Simulation summary

| Compound | System | Method | Remark | Result |
|---|---|---|---|---|
| oxygen vacancy (V_O) in amorphous indium gallium zinc oxide with In:Ga:Zn = 1:3:6 | 154-atom sample no. 6 | DD-PBE0 + transition-state theory with r²SCAN prefactors | a learned potential made the glass; not checked against measurements; corrected for the glass's own relaxation | defect diffusivity at 100 °C in charge state +2, as log10(D in cm²/s) -21.0; defect diffusivity at 200 °C in charge state +2, as log10(D in cm²/s) -17.3; defect diffusivity at 300 °C in charge state +2, as log10(D in cm²/s) -14.9; defect diffusivity at 400 °C in charge state +2, as log10(D in cm²/s) -13.2 |
| V_O defect in amorphous InGaZnO4 with a low density of 5.24 g/cm³ | 168-atom sample no. 5 | DD-PBE0 + transition-state theory with r²SCAN prefactors | a learned potential made the glass; not checked against measurements; corrected for the glass's own relaxation | log10 D_eff [cm²/s] (T = 100 °C, E_F = CBM, trapping at q = 0) -36.9; log10 D_eff [cm²/s] (T = 200 °C, E_F = CBM, trapping at q = 0) -29.0; log10 D_eff [cm²/s] (T = 300 °C, E_F = CBM, trapping at q = 0) -23.9; log10 D_eff [cm²/s] (T = 400 °C, E_F = CBM, trapping at q = 0) -20.3 |
| oxygen vacancy (V_O) in amorphous indium gallium zinc oxide with In:Ga:Zn = 3:2:1 | 174-atom sample no. 8 | r²SCAN + transition-state theory | a learned potential made the glass; not checked against measurements | defect diffusivity at 100 °C in charge state +2, as log10(D in cm²/s) -19.0; defect diffusivity at 200 °C in charge state +2, as log10(D in cm²/s) -15.3; defect diffusivity at 300 °C in charge state +2, as log10(D in cm²/s) -12.9; defect diffusivity at 400 °C in charge state +2, as log10(D in cm²/s) -11.4 |
| oxygen vacancy in amorphous In2O3 | 180-atom sample no. 7 | r²SCAN + transition-state theory | a learned potential made the glass; not checked against measurements; corrected for the glass's own relaxation | defect diffusivity at 100 °C in charge state +2, as log10(D in cm²/s) -20.6; defect diffusivity at 200 °C in charge state +2, as log10(D in cm²/s) -16.1; defect diffusivity at 300 °C in charge state +2, as log10(D in cm²/s) -13.2; defect diffusivity at 400 °C in charge state +2, as log10(D in cm²/s) -11.1 |
| oxygen vacancy in amorphous Ga2O3 | 180-atom sample no. 3 | HISS + transition-state theory with r²SCAN prefactors | a learned potential made the glass; not checked against measurements | log10 D_eff [cm²/s] (T = 100 °C, E_F = CBM, trapping at q = 0) -40.3; log10 D_eff [cm²/s] (T = 200 °C, E_F = CBM, trapping at q = 0) -32.3; log10 D_eff [cm²/s] (T = 300 °C, E_F = CBM, trapping at q = 0) -27.0; log10 D_eff [cm²/s] (T = 400 °C, E_F = CBM, trapping at q = 0) -23.2 |
| H interstitial in amorphous In-Ga-O (In:Ga = 1:5) | 180-atom sample no. 6 | DD-PBE0 + transition-state theory with r²SCAN prefactors | a learned potential made the glass; the activation energy is too high, to judge by measurements | log10 D_eff [cm²/s] (T = 100 °C, E_F = CBM, trapping at q = -1) -23.5; log10 D_eff [cm²/s] (T = 200 °C, E_F = CBM, trapping at q = -1) -18.8; log10 D_eff [cm²/s] (T = 300 °C, E_F = CBM, trapping at q = -1) -15.7; log10 D_eff [cm²/s] (T = 400 °C, E_F = CBM, trapping at q = -1) -13.5 |
| interstitial H in amorphous Ga-Zn oxide (Ga:Zn = 5:1) | 174-atom sample no. 3 | HISS + transition-state theory with r²SCAN prefactors | a learned potential made the glass; the activation energy is too high, to judge by measurements | defect diffusivity at 100 °C in charge state +1, as log10(D in cm²/s) -20.7; defect diffusivity at 200 °C in charge state +1, as log10(D in cm²/s) -16.6; defect diffusivity at 300 °C in charge state +1, as log10(D in cm²/s) -14.0; defect diffusivity at 400 °C in charge state +1, as log10(D in cm²/s) -12.1 |
| oxygen vacancy (V_O) in amorphous indium gallium zinc oxide with In:Ga:Zn = 4:2:3 | 168-atom sample no. 4 | r²SCAN + transition-state theory | a learned potential made the glass; not checked against measurements | defect diffusivity at 100 °C in charge state +2, as log10(D in cm²/s) -18.4; defect diffusivity at 200 °C in charge state +2, as log10(D in cm²/s) -14.9; defect diffusivity at 300 °C in charge state +2, as log10(D in cm²/s) -12.6; defect diffusivity at 400 °C in charge state +2, as log10(D in cm²/s) -11.0 |